crystal & case & functional & min. Ru-Ru bond distance [Å] & length of the longest ruthenium–ruthenium bond [Å] & Ru(surface)-N(adsorbate) bond distance [Å] \\
\hline
Ru(0001)-(2×2) with 0.25 ML of O in hcp sites & surface Ru atom (bonded to 9 Ru, and to N of the adsorbate; 0.9 Å below the adsorbate-free surface's top heavy atom) beside intact adsorbed NO, 0.99 nm⁻² coverage & r2SCAN+rVV10 & 2.72 & 2.79 & 1.75 \\